Calculated properties

Calculations on the surface reaction CH<sub>3</sub>OH* → CH<sub>3</sub>O* + H* over Ru(10-15) in the presence of 1.8 adsorbed acac groups per nm² (1.69 nm² cell, acac: acetylacetonate) with rev-vdW-DF2 (remark: the barrier may be too high, as the path starts above the reactants' lowest state) yield an O–H distance in the transition state, breaking bond of 1.38 angstrom, a transition-state imaginary-mode wavenumber with immobile slab atoms, sign dropped of 1053 cm-1, a Q<sub>ads</sub>^TS (Bader, net) of -0.33 e and an E<sub>ZPE</sub>(TS) − E<sub>ZPE</sub>(IS) of -0.23 eV.